Computed values

At the r2SCAN+U level, Na2Np2O7 in C2/m shows a magnetic moment per atom of 0.00 μB per atom.